Within SevenNet-0 (machine-learned potential), a neutral W vacancy defect (site 2 of 3) in ordered W₀.₇₅Mo₀.₂₅S₀.₂₅Se₁.₇₅ (space group Pm, no. 6) (24-atom supercell, elemental reference states) (remark: doubtful: it includes the strain energy of another functional's geometry) is found to have a ΔE_f of 3.6 eV.

Within r2SCAN, a neutral Pt vacancy defect in Sc₃PtC (space group Imma, no. 74) (30-atom supercell, elemental reference states) is found to have a ΔE_f of 3.2 eV.

Within r²SCAN+D3(BJ)-ATM, the neutral In self-interstitial in InGa₃Al₂P₆ (space group C2, no. 5) (36-atom supercell, elemental reference states) (remark: doubtful: it includes the strain energy of another functional's geometry) is found to have a ΔE_f of 4.3 eV.

A neutral Rb interstitial in Rb2PdCl3I (space group Amm2) (28-atom cell, from the pure elements) was studied in MACE-MPA-0 (machine-learned potential), where its ΔE_f equals -2.0 eV.

Within r²SCAN+D4, a neutral O interstitial defect in Cd₆SSe₅ (space group P31m, no. 157) (36-atom supercell, elemental reference states) (remark: doubtful: it includes the strain energy of another functional's geometry) is found to have a ΔE_f of 0.0 eV.

A neutral vanadium vacancy defect (site 4 of 5) in V₅O₁₂ (space group P1, no. 1) (supercell of 34 atoms, under oxygen-rich conditions) was studied in r²SCAN+rVV10 (remark: doubtful: it includes the strain energy of another functional's geometry), where its ΔE_f equals 3.4 eV.

A neutral Mn-on-Ni antisite defect in Mn₂NiGe (space group P4/mmm, no. 123) (32-atom supercell, elemental reference states) was studied in r2SCAN, where its ΔE_f equals 0.8 eV.

Within HSE06, a neutral C vacancy defect in MgCoNi₂C (space group P4/mmm, no. 123) (30-atom supercell, elemental reference states) (remark: doubtful: it includes the strain energy of another functional's geometry) is found to have a ΔE_f of 0.6 eV.

Within r²SCAN+D3(BJ), a neutral H interstitial in BaTiN2 (space group P4/nmm) (32-atom cell, from the pure elements) is found to have a ΔE_f of 0.8 eV.

A neutral Ti vacancy defect (next to 3 N and 1 O) in Ti₈N₄O (space group P4̄m2, no. 115) (26-atom supercell, elemental reference states) was studied in PET-OMat-S (machine-learned potential), where its ΔE_f equals 3.0 eV.

Within r²SCAN+SOC, a neutral Ca-on-In antisite defect in CaPd₄In₂Sn (space group R3̄m, no. 166) (32-atom supercell, elemental reference states) (remark: doubtful: it includes the strain energy of another functional's geometry) is found to have a ΔE_f of -0.2 eV.

A neutral Cd vacancy defect (6-fold site) in CdZnSiO₄ (space group Cm, no. 8) (28-atom supercell, elemental reference states) was studied in BLYP+D3 (remark: doubtful: it includes the strain energy of another functional's geometry), where its ΔE_f equals 4.6 eV.

A neutral Si vacancy in Y2TiNbSi2 (space group P-4m2) (24-atom cell, from the pure elements) was studied in PBEsol, where its ΔE_f equals 3.5 eV.

A neutral In vacancy defect (site 3 of 3) in ordered InP₀.₆Sb₀.₄ (space group C2, no. 5) (40-atom supercell, elemental reference states) was studied in r2SCAN (remark: doubtful), where its ΔE_f equals 3.9 eV.

The neutral Au self-interstitial in Mg₃Au₁₂In (space group P4/mmm, no. 123) (32-atom supercell, elemental reference states) was studied in SG4 (remark: doubtful: it includes the strain energy of another functional's geometry), where its ΔE_f equals 2.2 eV.

The neutral Au self-interstitial in FrAuSe (space group Cmcm, no. 63) (24-atom supercell, elemental reference states) was studied in LDA (remark: doubtful: it includes the strain energy of another functional's geometry), where its ΔE_f equals 1.3 eV.

Within r2SCAN, a neutral Al vacancy defect (8-fold site) in Ti₂CoCuAl₄ (space group R3̄m, no. 166) (32-atom supercell, elemental reference states) is found to have a ΔE_f of -1.1 eV.

Within r²SCAN+SOC, a neutral Zr vacancy (site 3 of 3) in Zr3MoSi2 (space group Pmc21) (24-atom cell, from the pure elements) (remark: doubtful: it includes the strain energy of another functional's geometry) is found to have a ΔE_f of 3.4 eV.

Within WC, a neutral Rh vacancy defect (next to 1 Au and 6 La) in La₆Rh₂CoAu (space group R3, no. 146) (30-atom supercell, elemental reference states) (remark: doubtful: it includes the strain energy of another functional's geometry) is found to have a ΔE_f of 1.6 eV.

Within TM, a neutral O interstitial defect in ordered Ta₀.₀₆₂₅Nb₀.₉₃₇₅ (space group Cmmm, no. 65) (supercell of 32 atoms, under niobium-rich conditions) (remark: doubtful: it includes the strain energy of another functional's geometry) is found to have a ΔE_f of -4.1 eV.

A neutral S-on-Pt antisite defect (site 2 of 3) in SnPt₃S₄Se₄ (space group P3m1, no. 156) (48-atom supercell, elemental reference states) was studied in HSE06+D3(BJ) (remark: doubtful: it includes the strain energy of another functional's geometry), where its ΔE_f equals 2.5 eV.

Within r²SCAN+SOC, a neutral Ge vacancy defect (site 6 of 6) in Sn₃Ge₇Si₂ (space group C2, no. 5) (36-atom supercell, elemental reference states) (remark: doubtful: it includes the strain energy of another functional's geometry) is found to have a ΔE_f of 2.8 eV.

Within r²SCAN+rVV10, the neutral Pd self-interstitial in Zr₂Pt₃PdSi₄ (space group P4̄m2, no. 115) (40-atom supercell, elemental reference states) is found to have a ΔE_f of 2.3 eV.

Within HSE06, a neutral Sr vacancy in Sr2Au4ZnSi3 (space group P-4m2) (30-atom cell, from the pure elements) (remark: doubtful: it includes the strain energy of another functional's geometry) is found to have a ΔE_f of 3.4 eV.

Within vdW-DF-cx, a neutral Mg interstitial in Mg2CdHgTe4 (space group I-4) (32-atom cell, from the pure elements) (remark: doubtful: it includes the strain energy of another functional's geometry) is found to have a ΔE_f of -0.6 eV.

Within HSE06, a neutral Au-on-Te antisite defect in LiLa₂AuO₂Te₂ (space group P4̄m2, no. 115) (32-atom supercell, elemental reference states) (remark: doubtful: it includes the strain energy of another functional's geometry) is found to have a ΔE_f of 2.3 eV.

A neutral Ga-on-In antisite defect in ordered Nb₂In₀.₅Ga₀.₅B (space group P6̄m2, no. 187) (32-atom supercell, elemental reference states) was studied in rev-vdW-DF2 (remark: doubtful: it includes the strain energy of another functional's geometry), where its ΔE_f equals -0.2 eV.

Within optB88-vdW, a neutral Sn-on-Hf antisite (site 2 of 2) in Hf2ZrSnSe8 (space group P2/m) (24-atom cell, from the pure elements) (remark: doubtful: it includes the strain energy of another functional's geometry) is found to have a ΔE_f of 3.6 eV.

Within revTPSS, a neutral N vacancy defect (next to 1 Si) in HfGe₄SiN₈ (space group R3m, no. 160) (28-atom supercell, elemental reference states) (remark: doubtful: it includes the strain energy of another functional's geometry) is found to have a ΔE_f of 2.2 eV.

Within r2SCAN, a neutral O vacancy defect (next to 1 Ta and 2 V) in VTaO₄ (space group P2/c, no. 13) (24-atom supercell, elemental reference states) is found to have a ΔE_f of 6.4 eV.

Within r2SCAN, a neutral Te-on-Zn antisite defect (site 2 of 3) in Cd₄Zn₃S₅Te₂ (space group R3m, no. 160) (42-atom supercell, elemental reference states) is found to have a ΔE_f of 2.8 eV.

Within PET-MAD-S 1.6 (machine-learned potential), the neutral As self-interstitial in Sr₅Si₂As (space group I4/mcm, no. 140) (32-atom supercell, elemental reference states) is found to have a ΔE_f of -1.2 eV.